{"formula": "(001)-oriented NiFe₂Se₄ surface", "sg": "C2/m", "case": "d_slab = 15.6 Å", "xc": "r2SCAN", "remark": "doubtful", "work function φ [eV]": 5.07}
{"formula": "NbCuAl", "sg": "I4mm", "xc": "PBEsol", "elastic tensor component C13 [GPa]": 127.2, "elastic tensor component C33 [GPa]": 210.6, "elastic tensor component C44 [GPa]": 128.2, "Poisson's ratio from the Hill-averaged bulk and shear moduli": 0.292, "v_L (polycrystal) [km/s]": 6.143, "transverse sound velocity v_t of the polycrystalline aggregate [km/s]": 3.330}
{"formula": "BaCdSeSO₈", "sg": "P1", "xc": "r2SCAN", "density [g cm⁻³]": 4.790, "mean NN distance [Å]": 1.744, "mean separation ⟨d⟩ between sulfur and its 4 closest neighbors [Å]": 1.480, "mean separation ⟨d⟩ between selenium and its 4 closest neighbors [Å]": 1.655}
{"formula": "NiTi", "sg": "Pnma", "case": "Ti-site Nb, sublattice concentration 1/16", "xc": "r2SCAN+SOC", "N(E) within ~0.4 eV of E_F [states/eV per atom]": 0.891}